Calculated properties

When the reaction O-[C5H13O2Si]* + Hf(NEtMe)4 → O-Hf(NEtMe)3* + [C5H13O2Si]NEtMe (Hf(NEtMe)4 = tetrakis(ethylmethylamido)hafnium) at a full inhibitor layer of trimethoxy(propyl)silane (bound by Si(nPr)(OMe)3 + H* → SiC5H13O2* + CH4O; 2.8 per nm²), less one molecule per cell, on non-crystalline SiO2 with 4.1 surface OH groups per square nanometer (1.45 nm² supercell, gas pressure 10 Pa) is calculated with transition-state theory on HSE06-D3(BJ)//r²SCAN+rVV10 (remark: not checked against measurements; crowded by its periodic images; one patch of a glass that a learned potential made; the slab has a lower form; with estimated vibrations), the log10(k/s⁻¹) from the adsorbed state at 250 °C is -16.5.